Sc impurity in a Σ3(110) twist boundary of BCC Mo, substitutional at Mo site, 4.75 solute atoms/nm² | r2SCAN (remark: the solute's site lies off the boundary plane; the solute changed the boundary's structure) | nearest-neighbor Sc-Sc distance (shortest) 2.73 Å | minimum Sc-Mo distance 2.74 Å | net atomic charge of the Sc solute from Bader analysis 1.30 e | normal expansion relative to the clean grain boundary 0.12 Å